First-principles data

r2SCAN predicts that W_Ga+F near the a-SiO2/a-InGaZnO4 interface (model 2) (4.0 Å deep in a-InGaZnO4, measured from interface 1) (remark: one site in one model; shallow levels aren't counted; includes a wider rearrangement of the stack) has a Fermi-level-independent charge state in the band gap of amorphous InGaZnO4 of 2 e.
HISS predicts that vacant O site near the boundary between non-crystalline Al2O3 and non-crystalline InGaZnO4 (within a-Al2O3, 3.1 Å beyond interface 2, first shell of 3 Al) (remark: one site in one model; shallow levels aren't counted; a lower structure may be missing) has a Fermi-level-independent charge state in the band gap of amorphous InGaZnO4 of 2 e.